First-principles data

With r2SCAN (on a learned potential's structures, which DFT didn't relax again where its forces were small, with any size correction from that potential's own relaxations), we obtain for spinel MgRh2O4 (ion: Mg, by: vacancy, directions: 1) a magnesium vacancy migration energy of 0.41 eV.